Computed values

Sr2CaO3 (Fddd) | r²SCAN+rVV10 | G: 66 GPa | E-modulus: 164 GPa